Simulation summary

*CH$_{2}$CCH$_{2}$ → *CH$_{2}$CCH + *H over Mo(321) | harmonic transition-state theory on r2SCAN+rVV10//rev-vdW-DF2 (remark: the same calculation in rev-vdW-DF2 missed its lab check on barriers) | log10 of the forward rate constant in s⁻¹ (200 °C): 10.5 | log10 of the forward rate constant in s⁻¹ (300 °C): 11.0 | log10 of the forward rate constant in s⁻¹ (400 °C): 11.3 | log10 of the backward rate constant in s⁻¹ (300 °C, per site at unit coverages): 2.9 | log10 of the reaction probability per collision from the gas (300 °C): 0.0
reaction SbCl$_{2}$Br(g) + e⁻ → SbClBr⁻(g) + Cl(g) | CCSD(T)//ωB97X-D3(BJ) (remark: not checked against measurements; a ground state's spin is unsure) | thermochemical threshold energy at 0 K: 1.40 eV
SiCl$_{2}$SiCl$_{3}$ on Si-terminated NbSi$_{2}$(10$\bar{1}$2) | RPBE//rev-vdW-DF2 (remark: the same calculation in rev-vdW-DF2 missed its lab check) | formation energy (against HCl(g), SiH4(g) and H2(g)): -3.34 eV
bilayer of α-In2Se3-type In2S3 (fourfold side down) in AbBcA AbBcA stacking, sites lettered from the bottom, anions in capitals | optB86b-vdW (remark: not checked against measurements; rough, as the gap is nearly or fully closed; a layer's own planes slip at some shifts, so it may keep its form only by symmetry; sensitive to the choice of valence shells) | energy relative to AbBcA BcCaB stacking: 98.10 meV per unit cell | interlayer spacing between the facing atomic planes: 3.681 Å